Simulation summary

B2 CoFe (space group Pm3̄m) was studied in WC, where its density of states within about 0.2 eV of the Fermi energy equals 0.818 states/eV per atom, its Fermi velocity averaged over the Fermi surface equals 3.677 10⁵ m/s, its degree of spin polarisation around E_F equals -61.60 % and its maximum local spin moment equals 2.736 μ_B. Measurements on it find an ordered moment of 2.9 μB (for Fe).